{"formula": "diamond-cubic Ge", "case": "B_Ge–Sb_Ge, at the measured lattice, charge 0, atom: Ge with 3 Ge at 2.44 to 2.46 Å and 1 Sb at 2.65 Å, 2.6 Å from the defect", "xc": "HSE06 ΔSCF on r2SCAN geometries", "remark": "such values missed their lab check; one k-point can split like atoms by about 0.3 eV", "Ge 2p BE shift vs. pristine crystal [eV]": 0.19}